Q: What does transition-state theory on r2SCAN+rVV10 give for triethylaluminium adsorbed on a full inhibitor layer of aniline (bound by aniline → C6H6N* + ½ H2; 1.9 per nm²) on bare Ru(0001) (1.57 nm² cell, gas at 10 Pa) (remark: not checked against measurements; with estimated vibrations)?
A: The log10 of the equilibrium fractional coverage by the intact molecule at 250 °C, ignoring reactions is 0.0.

Q: What does r2SCAN+rVV10 give for the reaction O-AlBr2* + H → O-AlBr* + HBr (ligand's removal by a hydrogen atom; following O-H* + AlBr3 → O-AlBr2* + HBr; the grafted Al is bonded to one O and one OH of the surface) on SiO₂(101) (α-cristobalite, 4.9 single silanols/nm²) (slab area 1.63 nm² per cell)?
A: The vacuum-aligned highest occupied eigenvalue of the slab in the final state without any gas-phase product is -5.09 eV, the energy of the slab's lowest unoccupied state relative to the vacuum level after reaction and removal of any gas-phase product is -2.87 eV and the reaction-induced change in the cell's outward surface dipole, with any gaseous byproduct removed, relative to the surface before the step is 0.13 e Å.